With HSE06 on r2SCAN geometries, we obtain for an O atom (bonded to 3 In and 1 Zn; 3.55 Å from the defect) at an O vacancy with one H 2.2 Å away (charge -1; as H on metal; the missing O was bonded to 1 Ga and 2 Zn; the metals nearest to the vacant site are In at 1.6 Å, In at 1.8 Å, Ga at 2.5 Å, Zn at 2.6 Å and Zn at 3.2 Å) in amorphous indium gallium zinc oxide with an atomic ratio of In:Ga:Zn = 2:1:3 (remark: such values missed their lab check; a learned potential made the glass; the structure isn't a minimum in HSE06; metals trap two of the electrons, and in HSE06 such forms are almost never as stable as charge +1; includes a lasting rearrangement of the glass) a quadrupole coupling C_Q of ¹⁷O of 2.01 MHz.

Calculations on an O atom (bonded to 1 In and 2 Ga at 1.83 to 2.12 Å) (the lower in coupling of 2 such) in amorphous ternary oxide containing indium and gallium in a mole ratio of 1 to 2 (defect-free, melt-quenched sample 8) with r2SCAN with semicore states (remark: such values missed their lab check; a learned potential made the glass) yield a quadrupole coupling C_Q of ¹⁷O of 5.66 MHz.

With LAK on r2SCAN geometries, we obtain for an O atom (bonded to 1 In, 1 Ga and 1 Zn at 1.80 to 2.10 Å) in amorphous indium gallium zinc oxide with an atomic ratio of In:Ga:Zn = 2:1:2 (defect-free, melt-quenched sample 6) (remark: such values missed their lab check; a learned potential made the glass) a quadrupole coupling C_Q of ¹⁷O of 4.33 MHz.

With LAK on r2SCAN geometries, we obtain for an O atom (bonded to 1 In and 3 Zn at 1.96 to 2.23 Å) in amorphous ternary oxide containing indium and zinc in a mole ratio of 1 to 2 (defect-free, melt-quenched sample 5) (remark: such values missed their lab check; a learned potential made the glass) a quadrupole coupling C_Q of ¹⁷O of 3.66 MHz.

Calculations on an O atom (bonded to 3 In and 1 Ga at 1.85 to 2.34 Å) in amorphous ternary oxide containing indium and gallium in a mole ratio of 1 to 1 (defect-free, melt-quenched sample 7) with r2SCAN with semicore states (remark: such values missed their lab check; a learned potential made the glass) yield a quadrupole coupling C_Q of ¹⁷O of -2.61 MHz.

With HSE06 on r2SCAN geometries, we obtain for an O atom (bonded to 1 In and 2 Ga; to 2 In and 2 Ga without the defect; 2.84 Å from the defect) at interstitial H (charge -1; as a hydroxyl; nearest metals Ga at 2.4 Å, In at 2.6 Å, Ga at 2.8 Å, In at 3.0 Å and In at 3.1 Å) in amorphous ternary oxide containing indium and gallium in a mole ratio of 2 to 1 (remark: such values missed their lab check; a learned potential made the glass; metals trap two of the electrons, and in HSE06 such forms are almost never as stable as charge +1) a quadrupole coupling C_Q of ¹⁷O of 4.72 MHz.

With HSE06 on r2SCAN geometries, we obtain for an O atom (bonded to 1 In and 2 Ga; 2.62 Å from the defect) at interstitial H (charge -1; as H on metal; nearest metals In at 1.8 Å, Ga at 2.0 Å, Zn at 2.0 Å, Ga at 2.8 Å and Ga at 3.1 Å) in amorphous indium gallium zinc oxide with an atomic ratio of In:Ga:Zn = 3:2:1 (remark: such values missed their lab check; a learned potential made the glass; usually not the lowest form at this charge; the sign means little, as η is near 1) a quadrupole coupling C_Q of ¹⁷O of -4.41 MHz.

Calculations on an O atom (bonded to 1 Ga and 3 Zn at 1.87 to 2.05 Å) in amorphous Ga-Zn oxide (Ga:Zn = 1:2) (defect-free, quenched sample 5) with r2SCAN with semicore states (remark: such values missed their lab check; a learned potential made the glass) yield a quadrupole coupling C_Q of ¹⁷O of -3.13 MHz.

Calculations on an O atom (bonded to 1 Ga and 3 Zn; 2.76 Å from the defect) at interstitial H (charge -1; as H on metal; nearest metals Zn at 1.7 Å, Ga at 1.7 Å, Zn at 2.5 Å, Zn at 2.9 Å and Zn at 3.1 Å) in amorphous indium gallium zinc oxide with an atomic ratio of In:Ga:Zn = 1:3:6 with LAK on r2SCAN geometries (remark: such values missed their lab check; a learned potential made the glass; usually not the lowest form at this charge) yield a quadrupole coupling C_Q of ¹⁷O of -1.95 MHz.

Calculations on an O atom (bonded to 3 In and 1 Zn; 3.86 Å from the defect) at an O vacancy (charge +2; the missing O was bonded to 2 In and 2 Zn; nearest metals Zn at 2.0 Å, In at 2.2 Å, Zn at 2.3 Å, In at 2.4 Å and In at 3.6 Å) in amorphous In-Zn oxide (In:Zn = 2:1) with HSE06 on r2SCAN geometries (remark: such values missed their lab check; a learned potential made the glass; includes a lasting rearrangement of the glass) yield a quadrupole coupling C_Q of ¹⁷O of -3.50 MHz.

Calculations on an O atom (bonded to 1 In, 1 Ga and 2 Zn at 1.96 to 2.17 Å) in amorphous In-Ga-Zn oxide (In:Ga:Zn = 1:4:1) (defect-free, quenched sample 7) with LAK on r2SCAN geometries (remark: such values missed their lab check; a learned potential made the glass) yield a quadrupole coupling C_Q of ¹⁷O of 2.13 MHz.

Calculations on an O atom (bonded to 4 In at 2.08 to 2.44 Å) in amorphous ternary oxide containing indium and zinc in a mole ratio of 1 to 1 (defect-free, melt-quenched sample 7) with r2SCAN with semicore states (remark: such values missed their lab check; a learned potential made the glass) yield a quadrupole coupling C_Q of ¹⁷O of -2.09 MHz.